Formula & Space group & Functional & Result \\
\hline
tetragonal TaRuRhGa & I-4m2, tetragonal & DFT-r2SCAN & Bader partial charge averaged over Ta sites 1.45 e; Bader partial charge averaged over Ru sites -0.85 e; Bader partial charge averaged over Rh sites -0.92 e; Bader partial charge averaged over Ga sites 0.32 e \\
PtF4 & P2/c & r2SCAN+rVV10 & Bader partial charge averaged over Pt sites 1.98 e; Bader partial charge averaged over F sites -0.50 e \\
C10H13BiI2O2 & C2/c & r2SCAN+rVV10 & Bader partial charge averaged over H sites 0.06 e; Bader partial charge averaged over C sites 0.12 e; Bader partial charge averaged over Bi sites 1.43 e; Bader partial charge averaged over O sites -1.13 e; Bader partial charge averaged over I sites -0.55 e \\
cubic MgNi$_4$In & F-43m, cubic & DFT-r2SCAN & Bader partial charge averaged over Mg sites 1.63 e; Bader partial charge averaged over Ni sites -0.48 e; Bader partial charge averaged over In sites 0.30 e \\
triclinic CsEuTe$_3$O$_8$ & P-1, triclinic & DFT-r2SCAN & Bader partial charge averaged over Cs sites 0.90 e; Bader partial charge averaged over Eu sites 2.19 e; Bader partial charge averaged over Te sites 2.35 e; Bader partial charge averaged over O sites -1.26 e \\
Na3LaY2Se6 & C2/m & r2SCAN+rVV10 & Bader partial charge averaged over Na sites 0.86 e; Bader partial charge averaged over La sites 1.84 e; Bader partial charge averaged over Y sites 1.97 e; Bader partial charge averaged over Se sites -1.39 e \\
orthorhombic YbPdGe$_2$ & Immm, orthorhombic & DFT-r2SCAN & Bader partial charge averaged over Yb sites 1.46 e; Bader partial charge averaged over Pd sites -0.87 e; Bader partial charge averaged over Ge sites -0.29 e \\
monoclinic Sr$_3$Mg$_7$Au$_4$ & C2/m, monoclinic & DFT-r2SCAN & Bader partial charge averaged over Sr sites 1.33 e; Bader partial charge averaged over Mg sites 1.13 e; Bader partial charge averaged over Au sites -2.97 e \\
Ba2InTiO6 & Fm-3m & DFT-r2SCAN & Bader partial charge averaged over Ba sites 1.59 e; Bader partial charge averaged over In sites 1.97 e; Bader partial charge averaged over Ti sites 2.33 e; Bader partial charge averaged over O sites -1.25 e \\
tetragonal Y$_4$Mg$_3$Zn & P4/mmm, tetragonal & DFT-r2SCAN & Bader partial charge averaged over Y sites 1.12 e; Bader partial charge averaged over Mg sites -0.88 e; Bader partial charge averaged over Zn sites -1.82 e \\
tetragonal Ti$_2$VGa & P4$_2$/mmc, tetragonal & DFT-r2SCAN & Bader partial charge averaged over Ti sites 0.71 e; Bader partial charge averaged over V sites 0.17 e; Bader partial charge averaged over Ga sites -1.59 e \\
orthorhombic CaAu$_2$SiTe$_4$ & I222, orthorhombic & r2SCAN+rVV10 & Bader partial charge averaged over Ca sites 1.51 e; Bader partial charge averaged over Au sites -0.24 e; Bader partial charge averaged over Si sites 0.79 e; Bader partial charge averaged over Te sites -0.46 e \\